{"formula": "a-InGaZnO4 obtained at a quenching rate of 270 K ps⁻¹", "case": "O atom (neighbours Ga at 1.83 Å (which has 4 O), Zn at 1.93 Å (4 O), In at 2.14 Å (4 O); 2.96 Å from the defect) at an O vacancy holding one H (charge 0; as H on metal; the missing O was bonded to 2 In and 2 Zn; nearest metals Zn at 1.7 Å, Zn at 1.8 Å, Ga at 2.7 Å, In at 2.7 Å and Ga at 3.3 Å)", "xc": "HSE06 on r2SCAN geometries", "remark": "a learned potential made the glass; it may ionize in a larger cell; this form is never the stable one in HSE06", "net s spin on the atom (in its PAW sphere) [electrons]": 0.015, "net p spin on the atom (in its PAW sphere) [electrons]": 0.094}
{"formula": "H/Si(100)-(2×1) (1 H per dimer atom, then H → Cl at 1.7 nm⁻²)", "case": "recoil ejection of SiCl from the surface, COM kick to SiCl along the outward normal, 3 Si-Si bonds to slab, group's Si at depth 1.95 Å from topmost atom, A_cell = 1.18 nm², T = 0 K", "xc": "r2SCAN molecular dynamics", "remark": "this method missed its lab check on differences between elements' cohesive energies; may be off, as the trajectory didn't conserve energy well; the threshold for a recoil of one of its atoms alone could be quite different", "threshold recoil energy [eV]": 9.89, "ratio of the threshold recoil energy to the frozen-atom removal energy": 1.57}
{"formula": "the reactant complex of the gas-phase oxidative addition TaHCp2 + HF → TaH2Cp2F", "case": "triplet", "xc": "PW6B95-D3(BJ)//ωB97X-D3(BJ)", "remark": "not checked against measurements; strong spin-orbit coupling is left out", "enthalpy at 298 K relative to the separated reactants [kJ/mol]": -36.2}
{"formula": "trigonal Ta2N", "sg": "P-31m, No. 162", "case": "sulfur interstitial migration, direction of highest diffusivity, parallel to the (001) plane, at equilibrium S replaces one N and pushes it off its site", "xc": "r2SCAN+rVV10 + harmonic transition-state theory on rescaled r2SCAN geometries and vibrations", "remark": "not checked against measurements; the lowest interstitial has a host atom off its site, which may take a high barrier to reach; in the undisturbed crystal it would dissolve less, bind to vacancies more strongly and perhaps move faster; one saddle of the network is mostly a move of host atoms, with an assumed prefactor; most of the impurity would be trapped at vacancies, so a measured diffusivity would be lower; reaching this path from the most stable site may cost more", "log10 of the diffusivity in m²/s (100 °C)": -29.4, "log10 of the diffusivity in m²/s (400 °C)": -19.1, "log10 of the diffusivity in m²/s (800 °C)": -14.4, "activation energy of diffusion (Arrhenius slope at 400 °C) [eV]": 1.71, "log10 of the diffusion prefactor D0 in m²/s (400 °C)": -6.4}